We ran B3LYP-D4/C-PCM with 12 explicit outer waters on the aqueous species Pt(C2H3N3)2(H2O)2²⁺ (square planar, singlet, ligand bound by 2 ring N, protonated at ring N ×2; ligand, in any protonation state: 1,2,4-triazole) (remark: a structure keeps a stray imaginary mode) and found that its mean coordination bond length ⟨Pt–N(ring)⟩ is 1.999 Å, its mean platinum–oxygen distance for inner-sphere water ligands is 2.055 Å, its number of H-bonds donated by the solute to the outer waters is 6 and its hydrogen-bond number N_HB (donor: outer waters, acceptor: solute) is 2.